First-principles data

rhombohedral calcium disilicide (CaSi2) in #166, vacancy on the silicon sublattice, Wyckoff multiplicity 6, site symmetry 3m, lowest-energy configuration found by r2SCAN + dilute-defect thermodynamics with r2SCAN vibrations (remark: this method missed its lab check on diffusion in compounds) → log10 of the equilibrium concentration per lattice site at 400 °C (stoichiometric crystal) -6.6, log10 of the equilibrium concentration per lattice site at 400 °C (0.2 at.% excess Ca) -2.2, log10 of the equilibrium concentration per lattice site at 400 °C (0.2 at.% excess Si) -8.9
reaction Ti(CH3NCH2)* → Ti* + CH3NCH2* on Si-terminated C54-TiSi2(111) by rev-vdW-DF2 (remark: the saddle has no imaginary mode on a rigid slab; an earlier saddle may be higher) → Ti-N distance in the transition state (breaking bond) 2.70 Å, net Bader charge on the adsorbate in the transition state -0.34 e, zero-point correction to the forward barrier -0.01 eV
Al(CH3CH(CH2)CH3)2(Me-amd)* → Al(CH3CH(CH2)CH3)(Me-amd)* + CH3CH(CH2)CH3* on the Al/Ni-terminated NiAl(110) surface, Me-amd: N,N'-dimethylacetamidinate by harmonic transition-state theory on r2SCAN+rVV10//rev-vdW-DF2 (remark: the same calculation in rev-vdW-DF2 missed its lab check on barriers) → log10 of the forward rate constant in s⁻¹ (200 °C) 10.7, log10 of the forward rate constant in s⁻¹ (300 °C) 11.1, log10 of the forward rate constant in s⁻¹ (400 °C) 11.5, log10 of the backward rate constant in s⁻¹ (300 °C, per site at unit coverages) 6.6, log10 of the reaction probability per collision from the gas (300 °C) 0.0
Al(111) + 4.8 F/nm² (adsorbed on the bare surface), reaction F(g) → F(surface), 0.83 nm² surface cell by r2SCAN+rVV10 (remark: this method missed its lab check; a rebuilt layer, which a real surface needn't reach) → mean reaction energy (from zero up to this coverage) -5.40 eV